{"compound": "orthorhombic Eu4Ge4O11", "space_group": "#35", "method": "r2SCAN", "Drude plasma frequency [eV]": 1.81, "√⟨v_F²⟩ [×10⁵ m/s]": 1.07, "product of electrical resistivity ρ and carrier mean free path λ [×10⁻¹⁶ Ω m²]": 35.0, "smallest principal plasma frequency [eV]": 0.41, "ħω_p (max) [eV]": 2.64, "ρλ product along the best axis [×10⁻¹⁶ Ω m²]": 21.9}
{"compound": "hexagonal Ga3Hf3Rh2", "space_group": "#189", "method": "r2SCAN", "Drude plasma frequency [eV]": 4.20, "√⟨v_F²⟩ [×10⁵ m/s]": 5.01, "product of electrical resistivity ρ and carrier mean free path λ [×10⁻¹⁶ Ω m²]": 15.5, "smallest principal plasma frequency [eV]": 3.17, "ħω_p (max) [eV]": 5.73, "ρλ product along the best axis [×10⁻¹⁶ Ω m²]": 9.29}
{"compound": "Zr4AuGeC2", "space_group": "P-6m2", "method": "r2SCAN", "Drude plasma frequency [eV]": 3.40, "√⟨v_F²⟩ [×10⁵ m/s]": 4.16, "product of electrical resistivity ρ and carrier mean free path λ [×10⁻¹⁶ Ω m²]": 19.6, "smallest principal plasma frequency [eV]": 1.96, "ħω_p (max) [eV]": 3.93, "ρλ product along the best axis [×10⁻¹⁶ Ω m²]": 15.3}
{"compound": "orthorhombic Ag3Ca4In", "space_group": "#25", "method": "r2SCAN", "Drude plasma frequency [eV]": 3.63, "√⟨v_F²⟩ [×10⁵ m/s]": 4.56, "product of electrical resistivity ρ and carrier mean free path λ [×10⁻¹⁶ Ω m²]": 19.0, "smallest principal plasma frequency [eV]": 2.96, "ħω_p (max) [eV]": 4.15, "ρλ product along the best axis [×10⁻¹⁶ Ω m²]": 14.7}
{"compound": "RhGa3", "space_group": "Cmcm", "method": "r2SCAN", "Drude plasma frequency [eV]": 4.44, "√⟨v_F²⟩ [×10⁵ m/s]": 6.23, "product of electrical resistivity ρ and carrier mean free path λ [×10⁻¹⁶ Ω m²]": 16.3, "smallest principal plasma frequency [eV]": 3.66, "ħω_p (max) [eV]": 4.91, "ρλ product along the best axis [×10⁻¹⁶ Ω m²]": 14.4}
{"compound": "La2NiPd3Sb4", "space_group": "P-4m2", "method": "r2SCAN", "Drude plasma frequency [eV]": 3.68, "√⟨v_F²⟩ [×10⁵ m/s]": 5.55, "product of electrical resistivity ρ and carrier mean free path λ [×10⁻¹⁶ Ω m²]": 21.4, "smallest principal plasma frequency [eV]": 2.82, "ħω_p (max) [eV]": 4.04, "ρλ product along the best axis [×10⁻¹⁶ Ω m²]": 17.7}
{"compound": "monoclinic AsBiLa4Te2", "space_group": "#10", "method": "r2SCAN+rVV10", "Drude plasma frequency [eV]": 3.32, "√⟨v_F²⟩ [×10⁵ m/s]": 5.51, "product of electrical resistivity ρ and carrier mean free path λ [×10⁻¹⁶ Ω m²]": 25.6, "smallest principal plasma frequency [eV]": 3.18, "ħω_p (max) [eV]": 3.42, "ρλ product along the best axis [×10⁻¹⁶ Ω m²]": 24.4}
{"compound": "monoclinic P4S12V3", "space_group": "#5", "method": "r2SCAN+rVV10", "Drude plasma frequency [eV]": 0.36, "√⟨v_F²⟩ [×10⁵ m/s]": 0.64, "product of electrical resistivity ρ and carrier mean free path λ [×10⁻¹⁶ Ω m²]": 262, "smallest principal plasma frequency [eV]": 0.26, "ħω_p (max) [eV]": 0.44, "ρλ product along the best axis [×10⁻¹⁶ Ω m²]": 196}
{"compound": "orthorhombic AlLaMgNi", "space_group": "#36", "method": "r2SCAN", "Drude plasma frequency [eV]": 2.73, "√⟨v_F²⟩ [×10⁵ m/s]": 4.01, "product of electrical resistivity ρ and carrier mean free path λ [×10⁻¹⁶ Ω m²]": 27.6, "smallest principal plasma frequency [eV]": 2.53, "ħω_p (max) [eV]": 2.89, "ρλ product along the best axis [×10⁻¹⁶ Ω m²]": 24.9}
{"compound": "tetragonal Al2MgRu2", "space_group": "#127", "method": "r2SCAN", "Drude plasma frequency [eV]": 2.60, "√⟨v_F²⟩ [×10⁵ m/s]": 3.55, "product of electrical resistivity ρ and carrier mean free path λ [×10⁻¹⁶ Ω m²]": 27.9, "smallest principal plasma frequency [eV]": 2.22, "ħω_p (max) [eV]": 2.77, "ρλ product along the best axis [×10⁻¹⁶ Ω m²]": 25.4}
{"compound": "tetragonal PtTl2", "space_group": "#140", "method": "r2SCAN", "Drude plasma frequency [eV]": 4.91, "√⟨v_F²⟩ [×10⁵ m/s]": 7.49, "product of electrical resistivity ρ and carrier mean free path λ [×10⁻¹⁶ Ω m²]": 16.8, "smallest principal plasma frequency [eV]": 4.24, "ħω_p (max) [eV]": 5.22, "ρλ product along the best axis [×10⁻¹⁶ Ω m²]": 15.1}
{"compound": "tetragonal AgMg8", "space_group": "#139", "method": "r2SCAN", "Drude plasma frequency [eV]": 7.22, "√⟨v_F²⟩ [×10⁵ m/s]": 10.8, "product of electrical resistivity ρ and carrier mean free path λ [×10⁻¹⁶ Ω m²]": 10.7, "smallest principal plasma frequency [eV]": 6.96, "ħω_p (max) [eV]": 7.72, "ρλ product along the best axis [×10⁻¹⁶ Ω m²]": 9.52}
{"compound": "rhombohedral MgRhSr2Zn6", "space_group": "#166", "method": "r2SCAN", "Drude plasma frequency [eV]": 2.65, "√⟨v_F²⟩ [×10⁵ m/s]": 3.29, "product of electrical resistivity ρ and carrier mean free path λ [×10⁻¹⁶ Ω m²]": 25.1, "smallest principal plasma frequency [eV]": 2.10, "ħω_p (max) [eV]": 2.89, "ρλ product along the best axis [×10⁻¹⁶ Ω m²]": 21.9}
{"compound": "rhombohedral Al3AuHf2", "space_group": "#166", "method": "r2SCAN", "Drude plasma frequency [eV]": 3.81, "√⟨v_F²⟩ [×10⁵ m/s]": 4.72, "product of electrical resistivity ρ and carrier mean free path λ [×10⁻¹⁶ Ω m²]": 16.9, "smallest principal plasma frequency [eV]": 3.69, "ħω_p (max) [eV]": 4.03, "ρλ product along the best axis [×10⁻¹⁶ Ω m²]": 15.5}
{"compound": "tetragonal MgY2Zn2", "space_group": "#127", "method": "r2SCAN", "Drude plasma frequency [eV]": 3.34, "√⟨v_F²⟩ [×10⁵ m/s]": 3.95, "product of electrical resistivity ρ and carrier mean free path λ [×10⁻¹⁶ Ω m²]": 18.3, "smallest principal plasma frequency [eV]": 2.52, "ħω_p (max) [eV]": 4.57, "ρλ product along the best axis [×10⁻¹⁶ Ω m²]": 9.68}
{"compound": "tetragonal Ca3In4Sc", "space_group": "#123", "method": "r2SCAN", "Drude plasma frequency [eV]": 4.60, "√⟨v_F²⟩ [×10⁵ m/s]": 6.88, "product of electrical resistivity ρ and carrier mean free path λ [×10⁻¹⁶ Ω m²]": 17.4, "smallest principal plasma frequency [eV]": 4.03, "ħω_p (max) [eV]": 4.86, "ρλ product along the best axis [×10⁻¹⁶ Ω m²]": 16.2}
{"compound": "tetragonal MgPt3Sn4Sr2", "space_group": "#115", "method": "r2SCAN", "Drude plasma frequency [eV]": 4.73, "√⟨v_F²⟩ [×10⁵ m/s]": 6.85, "product of electrical resistivity ρ and carrier mean free path λ [×10⁻¹⁶ Ω m²]": 15.7, "smallest principal plasma frequency [eV]": 4.03, "ħω_p (max) [eV]": 5.05, "ρλ product along the best axis [×10⁻¹⁶ Ω m²]": 13.6}
{"compound": "tetragonal PtRhW2", "space_group": "#123", "method": "r2SCAN", "Drude plasma frequency [eV]": 6.43, "√⟨v_F²⟩ [×10⁵ m/s]": 6.60, "product of electrical resistivity ρ and carrier mean free path λ [×10⁻¹⁶ Ω m²]": 9.06, "smallest principal plasma frequency [eV]": 4.74, "ħω_p (max) [eV]": 7.13, "ρλ product along the best axis [×10⁻¹⁶ Ω m²]": 7.63}
{"compound": "hexagonal Mg2Pt3Sc3", "space_group": "#193", "method": "r2SCAN", "Drude plasma frequency [eV]": 3.08, "√⟨v_F²⟩ [×10⁵ m/s]": 3.16, "product of electrical resistivity ρ and carrier mean free path λ [×10⁻¹⁶ Ω m²]": 18.2, "smallest principal plasma frequency [eV]": 3.01, "ħω_p (max) [eV]": 3.12, "ρλ product along the best axis [×10⁻¹⁶ Ω m²]": 17.7}
{"compound": "AuCu3-type Sn3Y", "method": "r2SCAN", "Drude plasma frequency [eV]": 7.67, "√⟨v_F²⟩ [×10⁵ m/s]": 10.4, "product of electrical resistivity ρ and carrier mean free path λ [×10⁻¹⁶ Ω m²]": 9.29}
{"compound": "tetragonal AgIn3", "space_group": "#123", "method": "r2SCAN", "Drude plasma frequency [eV]": 8.48, "√⟨v_F²⟩ [×10⁵ m/s]": 13.1, "product of electrical resistivity ρ and carrier mean free path λ [×10⁻¹⁶ Ω m²]": 9.52, "smallest principal plasma frequency [eV]": 7.14, "ħω_p (max) [eV]": 9.08, "ρλ product along the best axis [×10⁻¹⁶ Ω m²]": 8.51}
{"compound": "MnCuAu2", "space_group": "P4/mmm", "method": "r2SCAN", "Drude plasma frequency [eV]": 7.55, "√⟨v_F²⟩ [×10⁵ m/s]": 10.5, "product of electrical resistivity ρ and carrier mean free path λ [×10⁻¹⁶ Ω m²]": 9.53, "smallest principal plasma frequency [eV]": 7.42, "ħω_p (max) [eV]": 7.80, "ρλ product along the best axis [×10⁻¹⁶ Ω m²]": 8.98}
{"compound": "rhombohedral H2N3Ti5", "space_group": "#166", "method": "r2SCAN", "Drude plasma frequency [eV]": 2.84, "√⟨v_F²⟩ [×10⁵ m/s]": 2.44, "product of electrical resistivity ρ and carrier mean free path λ [×10⁻¹⁶ Ω m²]": 16.2, "smallest principal plasma frequency [eV]": 2.69, "ħω_p (max) [eV]": 2.91, "ρλ product along the best axis [×10⁻¹⁶ Ω m²]": 14.9}
{"compound": "La10Ga3Sb3", "space_group": "P-62m", "method": "r2SCAN", "Drude plasma frequency [eV]": 1.39, "√⟨v_F²⟩ [×10⁵ m/s]": 1.70, "product of electrical resistivity ρ and carrier mean free path λ [×10⁻¹⁶ Ω m²]": 47.8, "smallest principal plasma frequency [eV]": 1.14, "ħω_p (max) [eV]": 1.80, "ρλ product along the best axis [×10⁻¹⁶ Ω m²]": 29.3}
{"compound": "tetragonal Au2YZn2", "space_group": "#139", "method": "r2SCAN", "Drude plasma frequency [eV]": 6.49, "√⟨v_F²⟩ [×10⁵ m/s]": 8.57, "product of electrical resistivity ρ and carrier mean free path λ [×10⁻¹⁶ Ω m²]": 10.4, "smallest principal plasma frequency [eV]": 5.95, "ħω_p (max) [eV]": 6.74, "ρλ product along the best axis [×10⁻¹⁶ Ω m²]": 9.71}
{"compound": "monoclinic AuScSi", "space_group": "#11", "method": "r2SCAN", "Drude plasma frequency [eV]": 1.25, "√⟨v_F²⟩ [×10⁵ m/s]": 2.71, "product of electrical resistivity ρ and carrier mean free path λ [×10⁻¹⁶ Ω m²]": 90.9, "smallest principal plasma frequency [eV]": 1.03, "ħω_p (max) [eV]": 1.37, "ρλ product along the best axis [×10⁻¹⁶ Ω m²]": 78.9}
{"compound": "hexagonal RhTe2Ti6", "space_group": "#189", "method": "r2SCAN", "Drude plasma frequency [eV]": 2.81, "√⟨v_F²⟩ [×10⁵ m/s]": 2.59, "product of electrical resistivity ρ and carrier mean free path λ [×10⁻¹⁶ Ω m²]": 17.2, "smallest principal plasma frequency [eV]": 1.63, "ħω_p (max) [eV]": 4.28, "ρλ product along the best axis [×10⁻¹⁶ Ω m²]": 7.53}
{"compound": "triclinic GaHg3I", "space_group": "#1", "method": "r2SCAN+rVV10", "Drude plasma frequency [eV]": 2.34, "√⟨v_F²⟩ [×10⁵ m/s]": 5.71, "product of electrical resistivity ρ and carrier mean free path λ [×10⁻¹⁶ Ω m²]": 54.9, "smallest principal plasma frequency [eV]": 1.47, "ħω_p (max) [eV]": 3.32, "ρλ product along the best axis [×10⁻¹⁶ Ω m²]": 28.9}
{"compound": "triclinic Cu2Ir2Zn3", "space_group": "#2", "method": "r2SCAN", "Drude plasma frequency [eV]": 4.44, "√⟨v_F²⟩ [×10⁵ m/s]": 4.71, "product of electrical resistivity ρ and carrier mean free path λ [×10⁻¹⁶ Ω m²]": 13.2, "smallest principal plasma frequency [eV]": 3.79, "ħω_p (max) [eV]": 4.92, "ρλ product along the best axis [×10⁻¹⁶ Ω m²]": 11.9}
{"compound": "triclinic RhRuTe6", "space_group": "#2", "method": "r2SCAN+rVV10", "Drude plasma frequency [eV]": 2.61, "√⟨v_F²⟩ [×10⁵ m/s]": 3.75, "product of electrical resistivity ρ and carrier mean free path λ [×10⁻¹⁶ Ω m²]": 28.6, "smallest principal plasma frequency [eV]": 2.21, "ħω_p (max) [eV]": 2.94, "ρλ product along the best axis [×10⁻¹⁶ Ω m²]": 23.4}
{"compound": "orthorhombic AlGe3Y2", "space_group": "#62", "method": "r2SCAN", "Drude plasma frequency [eV]": 2.88, "√⟨v_F²⟩ [×10⁵ m/s]": 4.60, "product of electrical resistivity ρ and carrier mean free path λ [×10⁻¹⁶ Ω m²]": 28.7, "smallest principal plasma frequency [eV]": 1.97, "ħω_p (max) [eV]": 4.03, "ρλ product along the best axis [×10⁻¹⁶ Ω m²]": 15.7}
{"compound": "monoclinic Ge2PS3Y6", "space_group": "#12", "method": "r2SCAN", "Drude plasma frequency [eV]": 3.24, "√⟨v_F²⟩ [×10⁵ m/s]": 7.21, "product of electrical resistivity ρ and carrier mean free path λ [×10⁻¹⁶ Ω m²]": 34.2, "smallest principal plasma frequency [eV]": 3.04, "ħω_p (max) [eV]": 3.37, "ρλ product along the best axis [×10⁻¹⁶ Ω m²]": 30.8}